Computed values

crystal	symmetry	functional	calculated electronic band gap [eV]
Cs₂PoI₆	I4/m	r²SCAN	1.86